Simulation summary

damiaoite (In2Pt), +0.75% uniaxial strain parallel to [110] / hybrid DFT (HSE06) / calculated band gap: 0.00 eV